First-principles data

otherwise H-covered Si(110), reaction SiH2Br2(g) → SiH2Br* + Br* (dissociative adsorption) at two bonded surface atoms (bare Si and bare Si), 1.25 nm² cell
functional: HSE06-D3(BJ)//r²SCAN+rVV10 with a ωB97M-V cluster correction
remark: not checked against measurements
E(pre-reaction complex) − E(surface) − E(gas-phase reactant): -0.62 eV
ΔE_rxn (separated reactants → product): -2.68 eV

α-cristobalite SiO2(101) with 4.9 single silanols per nm², reaction O-HfBr3* + H → O-HfBr2* + HBr (ligand's removal by a hydrogen atom; following O-H* + HfBr4 → O-HfBr3* + HBr; the grafted Hf is bonded to one O and one OH of the surface), 1.63 nm² cell
functional: RPBE//r²SCAN+rVV10
remark: not checked against measurements
adsorption energy before reaction, E(adsorbed) − E(separated): 0.06 eV
reaction energy ΔE, separated reactants → separated products: 0.32 eV
ΔE_rxn from the separated reactants to the adsorbed products, prior to desorption: 0.34 eV
desorption energy of the gas-phase product: -0.02 eV